Calculated properties

At the r²SCAN level, monoclinic IrSb2(010) surface (space group P2_1/c) shows a surface energy per unit area of 1.18 J m-2.

At the r²SCAN level, hexagonal Al10Mn3(10-12) surface (space group P6_3/mmc) shows a surface energy per unit area of 1.48 J m-2.

According to PBEsol+DMFT at 600 K with a fixed double counting, paramagnetic, orthorhombic AlCo3Mn2 (space group Cmmm) has a DMFT bandgap E_g in the PM phase of 0.0 eV, a maximum root-mean-square z component of the instantaneous local moment in DMFT of 3.45 μB and a local magnetic moment at long times in dynamical mean-field theory of 3.22 μB.

According to r²SCAN, tetragonal Fe7Ni5 (space group P4/mmm) has a bulk modulus of 188 GPa.